First-principles data

crystal & space group & system & functional & remark & result \\
\hline
stepped Mo(321) with one Mo atom at a depth of 0.7 Å replaced by Cl & - & Cl relaxes off the site & r2SCAN+rVV10 on rescaled rev-vdW-DF2 geometries & the same calculation in rev-vdW-DF2 missed its lab check on pure metals; run without spin, though it may be magnetic; metastable, as the impurity lies lower away from the site & substitution energy of Cl for Mo (Cl referenced to gas-phase HCl minus ½ H$_2$, Mo to solid Mo) -0.81 eV; solute segregation energy (zero at the corresponding site 4.0 Å deep, negative where this site is more stable) -4.91 eV \\
diamond cubic Si & Fd-3m & $\mathrm{W_{i}}$, charge +1, spin 1/2, about C3v symmetry, nucleus: Si with 4 Si at 2.36 to 2.47 Å and 1 W at 2.73 Å, 2.73 Å from the atom with the most spin, mean of 3 alike & PBEsol on HSE06 geometries & sensitive to the k-mesh & Voronoi spin population of the atom 0.039 electrons \\
W$_5$Si$_3$ & I4/mcm & $\mathrm{W_{i}}$, having pushed one Si off its site & PBEsol + dilute-defect thermodynamics & not checked against measurements; may not be converged with the cell's size & effective defect formation energy in the stoichiometric compound at low temperature 5.43 eV \\
amorphous In-Ga-Zn oxide (In:Ga:Zn = 5:1:6) & - & O atom (bonded to 2 In and 2 Zn at 1.91 to 2.32 Å), defect-free, quenched sample 4 & LAK on r2SCAN geometries & such values missed their lab check; a learned potential made the glass; the sign means little, as η is near 1 & electric quadrupole coupling constant C_Q of the O-17 nucleus -2.22 MHz \\
amorphous InGaZnO4 (cooled at 270 K/ps) & - & O atom (neighbours Ga at 1.85 Å (which has 4 O), In at 2.06 Å (5 O), In at 2.14 Å (6 O)), defect-free, quenched sample 5 & HSE06 ΔSCF on r2SCAN geometries & not checked against measurements; a learned potential made the glass & O 1s chemical shift in binding energy, referenced to the average of all O sites in the defect-free film 0.01 eV \\
clean Co(0001) & - & surface Co atom (bonded to H and 9 Co; level with the adsorbate-free surface's top heavy atom; one of 2 alike) beside reacted PH3 (split into PH2 (on Co) and H (on Co)), coverage 1.19 per nm² & r2SCAN on r2SCAN+rVV10 geometries & other products may be lower & initial-state Bader charge of Co (no core hole) 0.07 e; QTAIM charge of Co in the presence of the core hole, including the hole's charge -0.06 e; spin magnetic moment localised on the cobalt site in the ground state (GS) 1.83 μB; local spin moment of Co in the presence of the core hole 0.48 μB \\
CoSi atomic layer deposition (thermal, dose order CoCp(CO)2, SiCl$_4$, H$_2$, starting surface Co/Si-terminated CoSi(100)) & - & doses: 10 Pa for 2 s then 100 Pa for 10 s then 100 Pa for 10 s, with 5 s purges & a mean-field microkinetic model on RPBE//rev-vdW-DF2 (worse than guessing on published processes) & this model missed its lab check; growth from the precursor alone may be false; the model has no sink for the precursor's carbon, so any that stays limits growth; self-limited growth, off the film's composition & net growth per cycle (GPC) of Co at 400 °C 3.1 atoms/nm²; net growth per cycle (GPC) of Si at 400 °C 0.00 atoms/nm² \\
wurtzite AlN (10-10) slab model (space group P63mc, 4 cation layers, no substrate) & - & bare & one-shot HSE06 on r2SCAN+rVV10 orbitals and geometries & not checked against measurements; the k-mesh can miss a band edge & E$_{vac}$ − E$_{CBM}$(bulk) averaged over both faces 1.25 eV \\
6-atom Ru nanocluster on a single-layer 1T-HfS$_2$ nanosheet & - & lowest form found, unreacted with the surface & PBEsol & the same calculation in r2SCAN+rVV10 missed its lab check; a much lower form may have been missed; a larger cell may hold a lower, longer shape; rests on an intact structure that is metastable against reacting with the surface; the flat form isn't level & energy to split into supported clusters of 4 and 2 atoms -0.04 eV \\
C2H2 adsorbed on bare TiN(100) & - & coverage 0.86 per nm², intact & vdW-DF2 & the same calculation in r2SCAN+rVV10 missed its lab check & E$_{ad}$ (negative values indicate attraction to the surface) -0.56 eV \\
CuAu-ordered GaAlAs2 & P-4m2 & Ta on Ga's site, an ordered alloy & HSE06 & - & zero-phonon line (ZPL) for electron capture at q = +1 1.02 eV; reorganization energy for electron capture by the q = +1 defect 0.13 eV; mean energy of the phonons coupled to electron capture by a center of charge +1 34 meV; lower bound on the Huang–Rhys factor S for electron capture in charge state +1 3.8; classical barrier for electron capture by multiphonon emission at a center of charge +1 1.56 eV; emission peak energy for radiative electron capture in charge state +1 0.89 eV \\
wurtzite ZnO & P6$_3$mc & $\mathrm{Bi_{Zn}}$, charge +3, atom: O with 3 Zn at 2.05 to 2.13 Å and 1 Bi at 2.06 Å, 2.1 Å from the defect & r2SCAN & - & ground-state partial charge on oxygen from Bader analysis -1.15 e \\
vacancy-compensated Dy-doped Pca2₁ HfO$_2$, Dy on 12.5% of cation sites and vacancies on 3.12% of O sites & - & stress-free, one quasi-random Hf28Dy4O62 cell & HSE06 on r2SCAN+rVV10 geometries & not checked against measurements; 4f levels left out & computed band-gap energy (counting any defect levels) 5.40 eV \\
short-circuited metal-insulator-metal stack (metal: Au(111), insulator: wurtzite AlN(0001)) & - & 8 cation planes thick, fcc Au strained to fit the film, abrupt single-domain model & TASK on r2SCAN+rVV10 geometries & the same calculation in r2SCAN+rVV10 missed its lab check; the electrode is strained by up to 6.6%; includes any change in the interface's bonding & ferroelectric modulation of the electron barrier height (polarisation away from minus towards the electrode) 1.16 eV \\
SiC & F-43m & Shockley partial with its Burgers vector at 30° to the dislocation line, Burgers vector 1/6⟨112⟩, line along ⟨110⟩, glide plane (111), core structure: glide set, with its core atoms paired along the line, dipole array with cores 15 Å apart & HSE06 on r2SCAN geometries & this method missed its lab check & highest occupied electronic state of the two cores, referenced to the bulk valence band edge (bulk E$_g$ = 2.23 eV) 0.53 eV; E$_{LUMO}$ − E$_{VBM}$(bulk), lowest over both cores (bulk E$_g$ = 2.23 eV) 2.36 eV \\
metal–insulator–metal stack of o-Hf$_{0.5}$Zr$_{0.5}$O$_2$ and two W(001) contacts, enriched in oxygen by 6.0 atoms per nm² & - & O atom (bonded to 1 W at 1.85 Å and 1 Hf at 1.96 Å with an angle of 126°; 1.5 Å into the orthorhombic Hf0.5Zr0.5O2 from the electrode's outer plane that the polarization points away from) in a stack & r2SCAN & one small model of the interface; the stack has a lower, rebuilt form & ground-state atoms-in-molecules (AIM) charge on O -1.20 e; increase in electron population on the core-hole atom from states within about 1 eV of the Fermi energy -0.01 \\
insertion GeH$_4$(g) + SiH$_2$(g) → GeH$_3$SiH$_3$(g) & - & - & collision theory for hard spheres 5 Å across & not checked against measurements; no saddle was found, and the real rate may be far lower; may be far slower at low pressure & log10 of an upper bound on the high-pressure-limit rate coefficient in cm³ molecule⁻¹ s⁻¹ at 100 °C -9.3; log10 of an upper bound on the high-pressure-limit rate coefficient in cm³ molecule⁻¹ s⁻¹ at 200 °C -9.3; log10 of an upper bound on the high-pressure-limit rate coefficient in cm³ molecule⁻¹ s⁻¹ at 300 °C -9.2; log10 of an upper bound on the high-pressure-limit rate coefficient in cm³ molecule⁻¹ s⁻¹ at 400 °C -9.2 \\
the reaction SiF2I2* → SiF2I* + I* on Si-terminated C49-TiSi2(021) (axes a < c < b) & - & - & harmonic transition-state theory on optB88-vdW//rev-vdW-DF2 & the same calculation in rev-vdW-DF2 missed its lab check on barriers & log10(k$_f$/s⁻¹) at 200 °C 11.1; log10(k$_f$/s⁻¹) at 300 °C 11.4; log10(k$_f$/s⁻¹) at 400 °C 11.6; log10 γ at 300 °C, γ = reaction probability per gas-surface collision -1.3 \\
[Ti(C$_2$O$_4$)(OH)$_3$(H$_2$O)]⁻ dissolved in water & - & distorted octahedral, singlet, ligand bound by 2 carboxyl O; ligand, in any protonation state: oxalate & ωB97M-V/SMD//B3LYP-D4 with no outer waters & - & Ti partial atomic charge (IAO) 1.48 e; intrinsic atomic orbital charge on the oxalate ligand -1.43 e; average intrinsic atomic orbital (IAO) charge per OH ligand -0.39 e; IAO-derived charge of the aquo ligand 0.13 e; IAO partial charge of the most positively charged hydrogen atom 0.429 e \\
the reaction AlHF* → AlF* + H* on Al-terminated Al3Ta(110) & - & - & harmonic transition-state theory on rev-vdW-DF2 & this method missed its lab check on barriers; the saddle has no imaginary mode on a rigid slab & log10(k$_f$/s⁻¹) at 200 °C 6.4; log10(k$_f$/s⁻¹) at 300 °C 7.8; log10(k$_f$/s⁻¹) at 400 °C 8.8; log10(k$_{rev}$/s⁻¹) at 300 °C, per site at unit coverages 13.1 \\
RbTaO$_3$ with the defect pyrochlore structure & - & stress-free, space group Fd-3m & r2SCAN+rVV10 & not checked against measurements; the defect-pyrochlore cell's phonons weren't tested & mean distance between rubidium and its coordinating neighbours 2.766 Å; effective CN of Rb atoms 6; mean distance between tantalum and its coordinating neighbours 1.992 Å; effective CN of Ta atoms 6 \\
crystalline InP (F-43m) containing 6.25 Si_P impurities per hundred P sites (1.2×10²¹ cm⁻³) & - & periodic array of neutral dopants, at the undoped r2SCAN+rVV10 lattice, no spin-orbit coupling & r2SCAN & the same calculation in HSE06 missed its lab check; the mass is rough, as the band is strongly mixed & optical effective mass of holes m*$_{opt}$ 0.523 m_e; bare free-carrier plasmon energy 1.80 eV \\
dissociation step O$_2$(a) → 2 O(a) over Ru(10-15) with an adlayer of 5.9 C$_2$H$_5$ per nm² & - & 1.35 nm² cell & harmonic transition-state theory on RPBE//rev-vdW-DF2 & the layer has a lower arrangement that the search missed; the layer rearranges into a higher form than its reference, and a lower one may exist; the search may have missed a lower arrangement of the layer; any barrier to entering the layer is left out & log10 of the reactive sticking coefficient at 300 °C, neglecting site blocking by the layer 0.0 \\
Ta in place of Al at the 180° domain wall on (10-10) in wurtzite AlN & - & the zigzag inversion boundary IDB*, charge +2, one defect per 185 Å² of wall & r2SCAN on r2SCAN+rVV10 geometries & not checked against measurements; uncorrected for its images' field, which can attract the wall & defect binding energy at the domain wall, where positive values favour binding 0.106 eV; abs(E$_{domain}$ 1 − E$_{domain}$ 2) of the defect 0.000 eV \\
amorphous HfO$_2$ surface bearing 6.7 OH groups per nm² & - & reaction O-H* + Ru(tmm)(CO)3 → O-Ru(CO)3(tmm·H)* (Ru(tmm)(CO)3 = tricarbonyl(trimethylenemethane)ruthenium) at a full inhibitor layer of butylphosphonic acid (bound by BuPO3H2 + OH* → PC4H10O3* + H2O; 3.3 per nm²), less one molecule per cell,, 1.19 nm² cell & optB88-vdW//r2SCAN+rVV10 & not checked against measurements; from a constrained structure, not a true saddle; one patch of a glass that a learned potential made; the true top may be higher & transition-state energy referenced to the reactants at infinite separation 0.08 eV; activation energy E$_a$ referenced to the adsorbed state 1.08 eV; transition-state destabilization by the inhibitor (positive if raised), inhibited minus uninhibited surface at their respective best sites -0.17 eV \\
wurtzite Al$_{0.67}$Sc$_{0.33}$N with Mg on 4.17% of the cation sites and O on 4.17% of the anion sites & - & stress-free, one quasi-random Al30Sc16Mg2N46O2 cell, uniform polarization reversal through the layered hexagonal structure & LDA & - & c-axis spontaneous polarization, half the polarization change on switching 100.6 μC/cm² \\
gas-phase reaction HfCl4 → HfCl3 + Cl & - & - & a collision-limit estimate on ωB97M(2)//PBE0-D3(BJ) & not checked against measurements & log10 of the upper limit to the high-pressure-limit rate constant (s⁻¹) at 200 °C -38.1; log10 of the upper limit to the high-pressure-limit rate constant (s⁻¹) at 300 °C -28.5; log10 of the upper limit to the high-pressure-limit rate constant (s⁻¹) at 400 °C -21.7 \\
α-cristobalite SiO$_2$ (101) with silanol number α$_{OH}$ = 4.9 nm⁻² (single silanols) & - & surface O atom (bonded to H and Si, and to Zr of the adsorbate; 0.1 Å above the adsorbate-free surface's top heavy atom) beside the adsorbed product of the step O-H* + Zr(NEtMe)4 → O-Zr(NEtMe)3* + HNEtMe, coverage 0.61 per nm² & r2SCAN ΔSCF on r2SCAN+rVV10 geometries & its lab check passed, but had no case like this; the product may have lower forms & BE(O 1s) relative to E$_{vac}$ of the surface prior to adsorption (single-line experimental calibration) 538.93 eV; O 1s BE shift from the substrate signal 0.96 eV; initial-state term of ΔE$_B$(O 1s) relative to the substrate line 0.81 eV; O 1s XPS shift due to final-state effects, measured from the substrate's own peak 0.15 eV \\
exchange reaction IrF$_6$(g) + TiCl$_4$(g) → IrClF$_5$(g) + TiCl$_3$F(g) & - & - & transition-state theory with Eckart tunneling on PW6B95-D3(BJ)//ωB97X-D3(BJ) & not checked against measurements; strong spin-orbit coupling is left out & log10 k at 100 °C (high-pressure limit, k in cm³ molecule⁻¹ s⁻¹) -23.6; log10 k at 200 °C (high-pressure limit, k in cm³ molecule⁻¹ s⁻¹) -21.4; log10 k at 300 °C (high-pressure limit, k in cm³ molecule⁻¹ s⁻¹) -20.0; log10 k at 400 °C (high-pressure limit, k in cm³ molecule⁻¹ s⁻¹) -19.0 \\
reaction Rh(Me-amd)(CO)2(g) + 5/2 O3(g) → Rh(s) + 2 HCN(g) + 3 CO(g) + 5/2 O2(g) + CH4(g) + 3/2 H2O(g) & - & Me-amd: N,N'-dimethylacetamidinate & ωB97M-V with measured sublimation enthalpies & this method missed its lab check & ΔH(298 K) of reaction -7.78 eV \\
amorphous In-Ga-Zn-O (In:Ga:Zn = 1:4:1) & - & In atom (bonded to 6 O at 2.14 to 2.27 Å), defect-free, quenched sample 1 & r2SCAN with semicore states & such values missed their lab check, which had only other elements; a learned potential made the glass & quadrupole coupling constant C_Q of ¹¹⁵In 102 MHz \\
cubic diamond (C) & - & $\mathrm{Ti_{C}}$, charge 0, atom: C with 4 C at 1.53 to 1.58 Å and 1 Ti at 2.54 Å, 2.5 Å from the defect & r2SCAN ΔSCF & such values missed their lab check & ΔE$_B$(C 1s) relative to the perfect crystal 0.49 eV; C 1s BE shift due to initial-state effects, relative to the perfect lattice 0.62 eV; core-hole screening component of the carbon 1s XPS chemical shift vs. the defect-free crystal -0.13 eV \\